First-principles data

r²SCAN on r²SCAN+rVV10 geometries run on bare GaAs(110), surface Ga atom (bonded to 3 As, and to Cl of the adsorbate; 0.3 Å below the adsorbate-free surface's top heavy atom) beside reacted Si2Cl6 (split into Cl5Si2 (on As) and Cl (on Ga)), coverage 0.74 per nm² (remark: other products may be lower) finished: Q_Bader of Ga (ground state) = 0.94 e, QTAIM charge of Ga in the presence of the core hole, including the hole's charge = 0.94 e
DFT-r2SCAN run on CuAu-I ordered InGaAs2 (space group P-4m2), Si on In's site next to a vacancy of Ga, In and Ga in alternate (001) planes (the real alloy is mostly random), charge -2 finished: QTAIM charge of a single Ga atom 3.4 Å away from the defect centre = 0.65 e, QTAIM charge of a single In atom 3.5 Å away from the defect centre = 0.67 e, QTAIM charge of a single Ga atom 3.5 Å away from the defect centre = 0.63 e, QTAIM charge of a single As atom 4.1 Å away from the defect centre = -0.55 e, QTAIM charge of a single As atom 4.3 Å away from the defect centre = -0.77 e, In Bader charge (mean of 2 atoms, 4.6 Å from defect centre) = 0.67 e
DFT-r2SCAN run on CoSi₂ (space group Fm3̄m, no. 225), Ga diffusion via vacancies, on the Si sublattice, in a pair with one Si vacancy (remark: a structure wasn't relaxed in its final electronic state) finished: Q_Bader(Ga), lowest-energy state = 0.49 e, local magnetic moment on Ga in the most stable configuration = 0 μ_B, ground-state relaxation volume = -2.6 Å³, d_min(Ga-Co) in the lowest-energy configuration = 2.39 angstrom, d_min(Ga-Si) in the lowest-energy configuration = 2.60 angstrom
DFT-r2SCAN run on TiSi2 (space group Cmcm), Ga on Ti's site finished: Bader charge on Ga = 0.39 e, Ga magnetic moment = 0 μ_B, relaxation volume = 6.7 Å³, minimum Ga-Si distance = 2.57 angstrom, minimum Ga-Ti distance = 3.25 angstrom